Calculated properties

* Si3N4 (amorphous, surface F: 4.3 nm⁻², surface NH: 4.3 nm⁻²), etch step (*N)2(*NH)SiF + HF(g) + H2O(g) → (*N)(*NH)SiF2 + *NH + H2O(g) (HF breaking the Si-N back bond (to *N), with H2O as the proton's relay), 1.16 nm² slab cell, reaction at the Si with starting bonds of 1.59 Å to F and 1.69, 1.80 and 1.84 Å to N, of which the 1.80 Å one is cleaved: r²SCAN+rVV10 (remark: this method missed its lab check on barriers; a lower path may exist; its edge-sharing tetrahedra may be unusually reactive; one patch of a glass that a learned potential made; one site of one small amorphous model; the surface is metastable, as it has a lower form) E(TS) − E(adsorbed reactants) 1.12 eV, relative TS energy (separated reactants = 0) -0.12 eV, reverse barrier from the adsorbed products 0.80 eV
* 2×1-reconstructed diamond(001) surface, otherwise fully H-terminated, reaction H(g) + SiH2Cl* → SiH2* + HCl(g) (abstraction by a radical) at a surface C atom, neighbouring C site occupied by H, cell area 1.01 nm²: r²SCAN+rVV10 (remark: this method missed its lab check on barriers) surface reaction barrier from the adsorbed reactant, E_act 0.57 eV, saddle-point energy relative to the separated reactants 0.48 eV, reverse barrier from the adsorbed products 0.37 eV, ΔE‡_overall, largest rise from any state to a subsequent one, desorption step included 0.57 eV
* amorphous SiO2 with 4.1 F per nm², ligand transfer F* + AlCl2(CH3) → Cl* + AlFCl(CH3), which hands Cl to a top Si atom (originally bonded to 3 O and 1 F), 1.45 nm² cell: RPBE//r²SCAN+rVV10 (remark: r2SCAN+rVV10 missed its lab check on barriers; a higher saddle may lie on the way; one patch of a glass that a learned potential made; the surface is metastable, as it has a lower form) forward activation barrier starting from the adsorbed reactant 0.86 eV, transition-state energy vs. reactants at infinite separation 0.94 eV, reverse barrier from the adsorbed products 0.09 eV, max_(i<j) (E_j − E_i) along the reaction path, including desorption 0.94 eV
* (110) surface of silicon with every outermost atom terminated by a single hydrogen atom, etch step (*Si)(*SiH)SiH2 + H(g) → (*Si)SiH3 + *SiH• (H• breaking the Si-Si chain bond; once the site has reacted with 1 H2), lateral cell size: 1.25 nm²: r²SCAN+rVV10 (remark: this method missed its lab check on barriers; for an etchant aimed at that atom, though a free one may go elsewhere; no saddle was found; semilocal DFT tends to lower or remove radicals' barriers) forward barrier from the starting geometry of the path 0.00 eV